{"compound": "amorphous indium gallium zinc oxide with an atomic ratio of In:Ga:Zn = 2:2:1", "system": "In atom (bonded to 6 O; 2.71 Å from the defect) at interstitial H (charge -1; as H on metal; nearest metals Ga at 1.8 Å, In at 2.0 Å, In at 2.7 Å, In at 3.0 Å and Ga at 3.0 Å)", "method": "DFT-r2SCAN", "remark": "not checked against measurements; a learned potential made the glass; usually not the lowest form at this charge; without the cell's charged background, about 0.2 eV higher per unit of positive charge; with the core hole its sign may differ", "initial-state chemical shift of the In 1s binding energy from its mean in the defect-free film [eV]": 0.10, "initial-state In 1s core-level binding energy shift relative to the same atom in the defect-free structure [eV]": 0.11}
{"compound": "Rh(PF3)2 adsorbed on Al/Rh-terminated RhAl(110)", "method": "r2SCAN+rVV10//rev-vdW-DF2", "remark": "the same calculation in rev-vdW-DF2 missed its lab check", "formation energy relative to Rh(s), HF(g), PH₃(g) and H₂(g) [eV]": -5.98}
{"compound": "gas-phase reaction Pt(MeCp)Me3 + NH3 → Pt(MeCp)Me2(NH2) + CH4", "method": "transition-state theory on ωB97M-V//PBE0-D3(BJ)", "remark": "not checked against measurements; the barrier from the reactants' complex may be much higher", "log10 k_eff (s⁻¹) per molecule at 100 Pa co-reactant pressure and 200 °C": -20.8, "log10 k_eff (s⁻¹) per molecule at 100 Pa co-reactant pressure and 300 °C": -16.7, "log10 k_eff (s⁻¹) per molecule at 100 Pa co-reactant pressure and 400 °C": -13.9}
{"compound": "product complex of the gas-phase ligand exchange Ir(acac)(CO)2 + BCl3 → IrCl(CO)2 + BCl2OC(CH3)(CHC(CH3)(O))", "system": "singlet; acac: acetylacetonate", "method": "ωB97X-D3(BJ)", "scissile Ir–O bond distance [angstrom]": 3.46, "Ir–O Mayer BO (bond cleaved in the reaction)": 0.00, "scissile B–Cl bond distance [angstrom]": 4.11, "B–Cl Mayer BO (bond cleaved in the reaction)": 0.00, "distance between the Ir and Cl atoms that become bonded in the reaction [angstrom]": 2.33, "Mayer bond index of the Ir-Cl bond that the reaction creates": 0.71}
{"compound": "gas-phase reaction TaCl3(NH2)2 → TaCl2(NH2)2 + Cl", "method": "PBE0-D3(BJ)", "bond dissociation energy at 298 K (as an enthalpy) [kJ/mol]": 388.9, "reaction entropy change at 298 K, 1 bar [J/(mol K)]": 148}
{"compound": "isolated La atom dissolved in a-SiOC (9% C, no H)", "system": "q = +3, average of the lowest-energy sites of the cells", "method": "DFT-r2SCAN", "remark": "this method missed its lab check; the glass is a bond-switching model", "first-neighbour distance of the La atom [angstrom]": 2.20}
{"compound": "rutile GeO2", "space_group": "P42/mnm", "system": "S on O's site, with the pure elements as reservoirs", "method": "rev-vdW-DF2 with HSE06 band edges", "remark": "not checked against measurements", "formation energy (EF = Eg/2) [eV]": 5.78, "most stable charge state with the Fermi level at midgap [e]": 0.00}
{"compound": "gas-phase EI fragmentation MoBr₂ + e⁻ → [MoBr]⁺ + Br + 2e⁻", "method": "PBE0-D3(BJ)//ωB97X-D3(BJ)", "remark": "not checked against measurements", "thermodynamic threshold (T = 0 K) [eV]": 11.37}